Q: What does HSE06 give for the Zr_Hf-Nb_Hf associate in monoclinic HfO2 [P21/c, #14] (charge -1, spin 1, about C1 symmetry, nucleus: Hf with 7 O at 2.04 to 2.26 Å, 3.41 Å from the atom with the most spin) (remark: hardly checked against measurements for such a metal; the isotropic part lacks core polarization)?
A: The principal ¹⁷⁷Hf hyperfine value (smallest in size) is 5.40 MHz, the principal ¹⁷⁷Hf hyperfine value (middle in size) is 5.75 MHz and the principal ¹⁷⁷Hf hyperfine value (largest in size) is 5.85 MHz.

Task: estimate the HSE06-D3(BJ)//r²SCAN+rVV10 with a CCSD(T) cluster correction result for the reaction O-SiHMe2* + NH3 → O-SiMe2(NH2)* + H2 (co-reactant's ligand exchange; following O-H* + SiH2Me2 → O-SiHMe2* + H2; the grafted Si is bonded to one O of the surface) on α-cristobalite SiO2(101) slab with 4.9 single Si–OH groups per square nanometer of surface (simulation cell of area 1.63 nm²) (remark: r2SCAN+rVV10 missed its lab check on barriers).
Answer: activation barrier (from the adsorbed state) 1.63 eV, transition-state energy (relative to the separated reactants) 0.97 eV and reverse barrier (from the adsorbed products) 1.89 eV

Task: estimate the optB88-vdW//rev-vdW-DF2 result for the loss of one H atom from adsorbed CH2CHCH to the Rh(100) surface, leaving CH2CCH* and H* (remark: not checked against measurements).
Answer: reaction energy (each species adsorbed separately) -0.31 eV

Q: What does harmonic transition-state theory on optB88-vdW//rev-vdW-DF2 give for the reaction Ir(EtCp)(chd)* + O* → Ir(cyclo[CH2CHCHCHCHCH])(EtCp)* + OH* on Ir(100) (chd: 1,3-cyclohexadiene) (remark: the same calculation in rev-vdW-DF2 missed its lab check on barriers; an adsorbed state has a lower form, perhaps behind a barrier; a lower path, on which other bonds change too, may exist)?
A: The log10 of the forward rate constant in s⁻¹ (200 °C, per site at unit coverages) is 0.4, the log10 of the forward rate constant in s⁻¹ (300 °C, per site at unit coverages) is 2.5 and the log10 of the forward rate constant in s⁻¹ (400 °C, per site at unit coverages) is 4.0.

Task: estimate the r²SCAN result for a Ga atom (bonded to 4 O; 3.14 Å from the defect) at an O vacancy (charge 0; the missing O was bonded to 1 In and 2 Ga; nearest metals In at 1.7 Å, Ga at 1.8 Å, Ga at 2.6 Å, Ga at 3.1 Å and In at 3.8 Å) in amorphous multicomponent oxide with In, Ga and Zn cations in a mole ratio of 3:2:1 (remark: not checked against measurements; a learned potential made the glass; with the core hole its sign may differ).
Answer: initial-state Ga 1s binding-energy shift (relative to its element's mean in the defect-free film) -0.49 eV and initial-state Ga 1s binding-energy shift (relative to the same atom without the defect) -0.10 eV

Q: What does r²SCAN give for an O atom (bonded to 4 In; 3.99 Å from the defect) at interstitial H (charge +1; as a hydroxyl; nearest metals Zn at 2.4 Å, Ga at 2.5 Å, In at 2.7 Å, In at 2.7 Å and In at 3.0 Å) in amorphous In-Ga-Zn oxide (In:Ga:Zn = 5:1:6) (remark: such values missed their lab check; a learned potential made the glass; includes a lasting rearrangement of the glass)?
A: The quadrupole coupling C_Q of ¹⁷O is 1.86 MHz and the field-gradient asymmetry η is 0.49.

Q: What does r²SCAN on r²SCAN+rVV10 geometries give for 2H-stacked MoTe2 (P63/mmc) in which arsenic substitutes for 1.56% of the tellurium atoms (impurity density 4.1×10²⁰ cm⁻³) (bulk layered material, ordered neutral dopants, lattice constants fixed at pristine r2SCAN+rVV10 values, SOC neglected) (remark: not checked against measurements)?
A: The number of free holes per dopant is 1.

Q: What does harmonic transition-state theory on RPBE//rev-vdW-DF2 give for the elementary reaction SiH3CH3* → SiH2CH3* + H* on the Si-terminated (111) surface of C54-phase TiSi2 at a preadsorbed I coverage of 5.9 nm⁻² (A = 1.36 nm²) (remark: the surface itself rearranges; the layer has a lower arrangement that the search missed; the layer rearranges into a higher form than its reference, and a lower one may exist)?
A: The log10 of the backward rate constant in s⁻¹ (300 °C, per site at unit coverages) is 9.7.

Task: estimate the r²SCAN result for an O atom (bonded to 2 In and 1 Zn; 3.09 Å from the defect) at an O vacancy holding one H (charge -1; as H on metal; the missing O was bonded to 1 In, 1 Ga and 1 Zn; nearest metals Zn at 1.5 Å, In at 2.1 Å, Ga at 2.5 Å, Zn at 3.3 Å and Zn at 3.4 Å) in amorphous multicomponent oxide with In, Ga and Zn cations in a mole ratio of 5:1:3 (remark: such values missed their lab check; a learned potential made the glass; it may ionize in a larger cell; metals trap two of the electrons, and in HSE06 such forms are almost never as stable as charge +1).
Answer: quadrupole coupling C_Q of ¹⁷O 4.18 MHz and field-gradient asymmetry η 0.25

Q: What does PBE0-D3(BJ)/SMD//B3LYP-D4 give for Hf–N bond scission by H3PO4(aq) in the HfF3-NH2 cluster model of an oxidized Hf nitride surface (3 additional explicit waters, etchant concentration 1 mol/L, via initial coordination of the entering group to the metal) (remark: this method missed its lab check; includes the metal's uptake of water; the metal may hold too few waters)?
A: The Gibbs energy of the reactant complex relative to the separated reactants (25 °C) is -143.0 kJ/mol, the Gibbs energy of the first transition state relative to the separated reactants (Hf-O forms, 25 °C) is -112.1 kJ/mol, the Gibbs energy of the intermediate relative to the separated reactants (with the bond whole and a new group other than water on the metal, 25 °C) is -180.9 kJ/mol, the Gibbs energy of the second transition state relative to the separated reactants (Hf-N breaks, 25 °C) is -125.4 kJ/mol and the Gibbs energy of the product complex relative to the separated reactants (25 °C) is -199.8 kJ/mol.

Q: What does HISS give for the V_O-Ca_Ga associate in β-Ga2O3 (with the O site 3-coordinated by Ga (⟨d⟩ = 1.91 Å) and the Ga site 6-coordinated by O (⟨d⟩ = 2.00 Å), net spin moment 1 μ_B at q = 0, 0 μ_B at q = -1, q = -1 metastable) (remark: one charge is never the lowest (negative U); the host also self-traps holes; such values missed their lab check)?
A: The emission width at 0 K (hole capture at charge -1) is 0.55 eV.

Q: What does ωB97M-V//ωB97X-D3(BJ) give for gaseous W(CO)3 (name: tricarbonyltungsten)?
A: The adiabatic electron affinity is 1.68 eV.